Within r2SCAN+rVV10, Ba8BiAs3I4 (R-3m) is found to have a Ba 5p orbital occupancy per atom of 6.0, a centre of gravity of the occupied Ba 5p states with respect to the top of the valence band of -13.16 eV, a Bi 6s orbital occupancy per atom of 1.8, a centre of gravity of the occupied Bi 6s states with respect to the top of the valence band of -8.86 eV, a Bi 6p orbital occupancy per atom of 5.0 and a centre of gravity of the occupied Bi 6p states with respect to the top of the valence band of -0.34 eV.

GaTi2Zn (Fm-3m, no. 225) was studied in r2SCAN, where its Ti 3d orbital occupancy per atom equals 3.1, its occupied Ti 3d band center relative to the Fermi level equals -1.72 eV, its Zn 3d orbital occupancy per atom equals 9.9, its occupied Zn 3d band center relative to the Fermi level equals -7.76 eV, its Ga 4s orbital occupancy per atom equals 1.3 and its occupied Ga 4s band center relative to the Fermi level equals -7.25 eV.

La3Pd2Zn4 (C2/m, no. 12) was studied in r2SCAN, where its Zn 3d orbital occupancy per atom equals 9.9 and its occupied Zn 3d band center relative to the Fermi level equals -7.42 eV.

Within r2SCAN+rVV10, C2H8ClNS (P21/c, no. 14) is found to have a S 3p orbital occupancy per atom of 4.3, a centre of gravity of the occupied S 3p states with respect to the top of the valence band of -2.10 eV, a Cl 3p orbital occupancy per atom of 5.7 and a centre of gravity of the occupied Cl 3p states with respect to the top of the valence band of -1.10 eV.